DFT results

[r2SCAN meta-GGA] Mo4C3 (R3m): average DOS within approximately ±0.2 eV of the Fermi level = 0.515 states/eV per atom
[DFT (PBEsol)] MgHg3SeTe3 (R3m), -1.6% biaxial strain in the (0001) plane: mean atomic volume = 32.2 Å^3/atom